Simulation summary

compound, symmetry, case, functional, result
TaCsSBr4 (100) surface, #5, film thickness 16.9 Å, DFT (r2SCAN), ionization potential 6.87 eV
Hf4Se (100) surface, #122, film thickness 12.4 Å, hybrid DFT (HSE06), work function 3.12 eV